Simulation summary

| Compound | Space group | Case | Method | Formation energy [eV/atom] | measured |
|---|---|---|---|---|---|
| Ag2ZnSiTe4 | I-42m | - | r2SCAN+rVV10 | -0.16 | - |
| AgCuHgSnTe4 | I-4 | - | HSE06+D3 | -0.17 | - |
| LiHf4N5 | I4/m | - | r2SCAN | -1.85 | - |
| Hf7IrPd16Sn8 | Fm-3m | - | r2SCAN | -0.63 | - |
| K2Ni2C12O12·2H2O | P21/c | - | r2SCAN | -1.02 | - |
| ZrCu4Ag | F-43m | - | r2SCAN | -0.16 | - |
| RbAgZrTe3 | P21/m | - | r2SCAN | -0.97 | - |
| Ba3Ir2Zn7 | I4/mmm | - | r2SCAN | -0.31 | - |
| Mg4Sb2O9 | P-3c1 | - | HSE06 | -2.21 | - |
| YbMgAu | Pnma | - | r2SCAN | -0.73 | - |
| Ba4Cu40P16N | P1 | treated as non-magnetic | r2SCAN | -0.25 | - |
| LiMg2Ga | Fm-3m | - | r2SCAN | -0.20 | - |
| Sc6Mg2C | Fm-3m | - | r2SCAN+rVV10 | -0.23 | - |
| PtCrSbO6 | P42nm | - | HSE06 | -1.39 | - |
| Bi11In20GaSe48 | F222 | - | HSEsol | -0.46 | - |
| hcp Hf | P63/mmc | no spin | r2SCAN | 0.00 | - |
| Ba3Bi2O8 | R-3m | - | r2SCAN | -1.92 | - |
| Tb4SnSe3 | I4/mmm | - | r2SCAN+rVV10 | -1.81 | - |
| CdGa2SnAs4 | I-42m | - | PBEsol | -0.18 | - |
| Au4Ga3Sb3 | P3m1 | - | r2SCAN | -0.07 | - |
| Zn7Ta8VO28 | P1 | - | PBE0 | -2.51 | - |
| YZr2N3 | I4/mmm | - | LDA | -2.10 | - |
| La3Pd3Zn3H2 | P-62m | treated as non-magnetic | r2SCAN | -0.61 | - |
| HfTaNb | P4/nmm | - | r2SCAN | 0.07 | - |
| ScPtGe | Pnma | - | r2SCAN | -1.15 | - |
| Ba2SnTe3 | P-3m1 | - | r2SCAN+rVV10 | -1.45 | - |
| PrSF | P4/nmm | - | r2SCAN+rVV10 | -3.40 | - |
| Hf3SnO8 | P-1 | - | r2SCAN+rVV10 | -3.35 | - |
| Zr4Pd2N | Fd-3m | - | r2SCAN | -1.01 | - |
| Zr5N2 | C2/c | - | r2SCAN+rVV10 | -1.21 | - |
| VBO4 | I-4 | - | r2SCAN+U | -2.42 | - |
| scheelite-type SrMoO4 | I41/a | - | vdW-DF-cx | -2.66 | formation enthalpy = -1561.1 kJ/mol (298 K) |